{"formula": "TiSn3S6Se2", "sg": "R-3m", "case": "point defect Te_Se, substitution level 1/4", "xc": "DFT (PBEsol)", "median energy of optical excitations [eV]": 2.288}
{"formula": "La4HfTi2O12", "sg": "R-3", "xc": "r2SCAN+rVV10", "remark": "doubtful: it includes the strain energy of another functional's geometry", "E_f [eV/atom]": -3.81}
{"formula": "GaAl2B2N5", "sg": "Imm2", "case": "(010) surface plane, slab thickness = 21.4 Å", "xc": "hybrid DFT (HSE06)", "computed lowest direct bandgap [eV]": 3.144}
{"formula": "LaVNiP2", "sg": "I-4m2", "case": "(100) surface plane, slab thickness = 7.6 Å", "xc": "PET-OMat-S (machine-learned potential)", "surface energy σ [J m⁻²]": 1.21}